DFT results

crystal  space group  case  theory  d_min(Ir–N), q = +3 [Å]  Ir displacement from the ideal lattice site, charge state +3 [Å]  d_min(Ir–N), q = +2 [Å]  Ir displacement from the ideal lattice site, charge state +2 [Å]  d_min(Ir–N), q = +1 [Å]  Ir displacement from the ideal lattice site, charge state +1 [Å]
Al7BN8  Cm, monoclinic  Ir substitutional on Al, an ordered alloy, on the 4b site with 4 N neighbours at a mean 1.90 Å  r2SCAN  1.83  0.22  1.86  0.26  1.98  0.24